Ti(N(CH3)2)2Cl2 adsorbed on Al-terminated γ-TiAl(110) precovered with 5.8 C2H5 per nm², lateral cell area: 1.37 nm²
functional: rev-vdW-DF2
remark: the surface itself rearranges; may include a further rebuilding of the surface
maximum Ti–N bond distance in the adsorbate: 1.88 Å
maximum C–N bond distance in the adsorbate: 1.46 Å
Ti–Cl bond length in the adsorbate: 2.25 Å